Simulation summary

## TiSnSSe3 (space group Pm), Sc substituting for Ti, 25% Sc
LDA results
remark: doubtful
density of states within about 0.4 eV of the Fermi energy: 0.337 states/eV per atom

## La1 Zn2 (space group #227), neutral missing zinc atom (VZn), supercell of 24 atoms
LAK results
density of states within about 0.4 eV of the Fermi energy: 0.569 states/eV per atom

## Bi2 Se1 (space group #164), substitutional molybdenum impurity at the bismuth site (MoBi) (site 2 of 4), doped with 4.17% molybdenum
PBE results
remark: doubtful
density of states within about 0.4 eV of the Fermi energy: 0.463 states/eV per atom

## N3 Nb1 Ta2 (space group #174)
PBEsol results
remark: doubtful
density of states within about 0.4 eV of the Fermi energy: 0.151 states/eV per atom

## Cd1 Na1 O2 (space group #166)
PBE results
remark: doubtful
density of states within about 0.4 eV of the Fermi energy: 0.925 states/eV per atom

## CuAu-type NaBi, neutral missing bismuth atom (VBi), supercell of 32 atoms
PBE results
density of states within about 0.4 eV of the Fermi energy: 0.413 states/eV per atom

## H7 O1 Zr4 (space group #215), neutral missing zirconium atom (VZr), supercell of 24 atoms
LDA results
remark: doubtful
density of states within about 0.4 eV of the Fermi energy: 0.261 states/eV per atom

## Si7C (space group P-43m), neutral Si-on-C antisite, 32-atom cell
SCAN results
density of states within about 0.4 eV of the Fermi energy: 0.029 states/eV per atom